Computed values

crystal, system, theory, remark, result
Ga-Zn-O in the amorphous phase (Ga:Zn at. ratio 1:2), "O atom (neighbours Ga at 1.87 Å (which has 4 O), Zn at 1.97 Å (4 O), Zn at 2.00 Å (4 O), Zn at 2.17 Å (4 O)), defect-free, quenched sample 1, 1 eV broadening, energy scale calibrated to ZnO's measured peak", r2SCAN with a full core hole, not checked against measurements; a learned potential made the glass, "O K-edge XANES peak height (absolute cross section, peak 1 of 3) 1.36 Mb; oxygen K-edge photoabsorption cross section at peak 2 of 3 0.67 Mb; photoabsorption cross-section σ at the 3rd of 3 O K-edge peaks 0.51 Mb"
amorphous In-Ga oxide (In:Ga = 3:1), "O atom (neighbours Ga at 1.88 Å (which has 4 O), In at 2.17 Å (5 O), In at 2.19 Å (6 O), In at 2.29 Å (6 O)), defect-free, quenched sample 5, 1 eV broadening, energy scale calibrated to ZnO's measured peak", LAK with a full core hole on r2SCAN geometries, not checked against measurements; a learned potential made the glass, "O K-edge XANES peak height (absolute cross section, peak 1 of 3) 1.13 Mb; oxygen K-edge photoabsorption cross section at peak 2 of 3 0.84 Mb; photoabsorption cross-section σ at the 3rd of 3 O K-edge peaks 0.50 Mb"
"In-Ga-Zn oxide (amorphous, 2:1:3 metal atomic ratio)", "O atom (neighbours Zn at 1.91 Å (which has 4 O), Zn at 1.91 Å (4 O), In at 2.02 Å (5 O)), defect-free, quenched sample 5, 1 eV broadening, energy scale calibrated to ZnO's measured peak", LAK with a full core hole on r2SCAN geometries, not checked against measurements; a learned potential made the glass, "O K-edge XANES peak height (absolute cross section, peak 1 of 3) 0.95 Mb; oxygen K-edge photoabsorption cross section at peak 2 of 3 0.86 Mb; photoabsorption cross-section σ at the 3rd of 3 O K-edge peaks 0.46 Mb"
amorphous Ga-Zn oxide (Ga:Zn = 5:1), "O atom (neighbours Ga at 1.81 Å (which has 4 O), Ga at 1.83 Å (4 O), Zn at 2.08 Å (5 O); 2.68 Å from the defect) at an O vacancy (charge 0; the missing O was bonded to 3 Ga; nearest metals Ga at 1.6 Å, Ga at 1.7 Å, Ga at 2.3 Å, Ga at 3.2 Å and Ga at 3.3 Å), 1 eV broadening, energy scale calibrated to ZnO's measured peak", r2SCAN with half a core hole, not checked against measurements; a learned potential made the glass; includes a lasting rearrangement of the glass, "O K-edge XANES peak height (absolute cross section, peak 1 of 5) 0.90 Mb; oxygen K-edge photoabsorption cross section at peak 2 of 5 0.88 Mb; photoabsorption cross-section σ at the 3rd of 5 O K-edge peaks 0.73 Mb; O K-edge XAS peak cross-section (peak 4 of 5) 0.64 Mb; O K-edge XAS peak cross-section (peak 5 of 5) 0.58 Mb"
amorphous In-Ga-Zn oxide (In:Ga:Zn = 1:4:1), "mean spectrum of 8 random O atoms, defect-free, quenched sample 6, 1 eV broadening, energy scale calibrated to ZnO's measured peak", r2SCAN with a full core hole, not checked against measurements; a learned potential made the glass, O K-edge peak absorption cross section (single peak) 0.98 Mb
"In-Ga-Zn oxide (amorphous, 10:1:1 metal atomic ratio)", "O atom (neighbours In at 2.12 Å (which has 6 O), In at 2.18 Å (6 O), In at 2.20 Å (6 O), In at 2.30 Å (6 O)), defect-free, quenched sample 7, 1 eV broadening, energy scale calibrated to ZnO's measured peak", r2SCAN with a full core hole, not checked against measurements; a learned potential made the glass, "O K-edge XANES peak height (absolute cross section, peak 1 of 3) 1.21 Mb; oxygen K-edge photoabsorption cross section at peak 2 of 3 0.89 Mb; photoabsorption cross-section σ at the 3rd of 3 O K-edge peaks 0.32 Mb"
amorphous Ga-Zn oxide (Ga:Zn = 2:1), "O atom (neighbours Ga at 1.81 Å (which has 4 O), Ga at 1.86 Å (5 O), Zn at 2.00 Å (4 O)), defect-free, quenched sample 1, 1 eV broadening, energy scale calibrated to ZnO's measured peak", r2SCAN with a full core hole, not checked against measurements; a learned potential made the glass, "O K-edge XANES peak height (absolute cross section, peak 1 of 3) 1.18 Mb; oxygen K-edge photoabsorption cross section at peak 2 of 3 0.58 Mb; photoabsorption cross-section σ at the 3rd of 3 O K-edge peaks 0.55 Mb"
In-Ga-O in the amorphous phase (In:Ga at. ratio 1:5), "O atom (of a hydroxyl; neighbours Ga at 1.96 Å (which has 5 O), In at 2.13 Å (6 O); H at 0.989 Å; 0.99 Å from the defect) at interstitial H (charge +1; as a hydroxyl; nearest metals Ga at 2.5 Å, Ga at 2.6 Å, In at 2.7 Å, Ga at 3.2 Å and Ga at 3.4 Å), 1 eV broadening, energy scale calibrated to ZnO's measured peak", LAK with a full core hole on r2SCAN geometries, not checked against measurements; a learned potential made the glass; includes a lasting rearrangement of the glass, "O K-edge XANES peak height (absolute cross section, peak 1 of 2) 0.85 Mb; oxygen K-edge photoabsorption cross section at peak 2 of 2 1.10 Mb"